{"compound": "MnNi3", "space_group": "C2/m", "measured": "MnNi3 (L1_2, Pm-3m): magnetic anisotropy constant = 0.03 MJ/m³", "method": "r2SCAN + SOC", "MAE/V [MJ/m³]": 0.41, "magnetocrystalline energy [meV per magnetic atom]": 0.029, "μ₀H_K [T]": 0.69, "magnetic hardness parameter κ": 0.48, "upper bound on (BH)_max [kJ/m³]": 436}
{"compound": "NiCo3Se4", "space_group": "P-43m", "method": "r2SCAN + SOC", "MAE/V [MJ/m³]": -0.13, "magnetocrystalline energy [meV per magnetic atom]": -0.044}